{"formula": "a free-standing (010) film of 6 cation layers cut from polar orthorhombic (Pca21) Hf0.5Zr0.5O2", "case": "polar axis c, Hf and Zr in alternate planes, with 2 H2O taken up on each face per 27 Å² cell", "xc": "one-shot HSE06 on r²SCAN+rVV10 orbitals and geometries", "remark": "not checked against measurements", "energy relative to the bulk monoclinic (P21/c) phase and free H2O at 0 K [meV per cation]": 49.6}
{"formula": "unsupported (010) nanosheet comprising 6 cationic layers of orthorhombic Pbcn-HfO2", "case": "indexing cell 4.9 Å × 5.7 Å × 5.2 Å, H2O uptake of 1 per 25 Å² per side", "xc": "HSE06 on r²SCAN+rVV10 geometries", "remark": "not checked against measurements; it may have no barrier to the lower form; only metastable", "energy relative to the bulk monoclinic (P21/c) phase and free H2O at 0 K [meV per cation]": 235.4}